DFT results

r2SCAN+rVV10//rev-vdW-DF2 predicts that the decomposition of surface-bound CH2CHO to surface-bound CH2CO and hydrogen adatom on Ru(0001) (remark: not checked against measurements) has an energy of reaction with all species adsorbed separately of -0.32 eV.
r2SCAN+rVV10//rev-vdW-DF2 gives the surface reaction CH2OH_ads → CH2_ads + OH_ads over Mo(321) (remark: not checked against measurements) an energy of reaction with all species adsorbed separately of -1.97 eV.